{"formula": "amorphous form of InGaZnO4", "case": "H atom (of a hydroxyl; nearest O at 0.983 and 1.86 Å; its O has Ga at 1.95 Å (which has 4 O), In at 2.31 Å (5 O), In at 2.37 Å (5 O)) at interstitial H (charge +1; as a hydroxyl; nearest metals Ga at 2.4 Å, Ga at 2.6 Å, In at 2.7 Å, In at 2.8 Å and In at 2.8 Å)", "xc": "r2SCAN meta-GGA", "remark": "such values missed their lab check, which had only other elements; a learned potential made the glass", "²H quadrupole coupling C_Q (eQV_zz/h) [MHz]": 0.239, "quadrupole asymmetry parameter η": 0.01}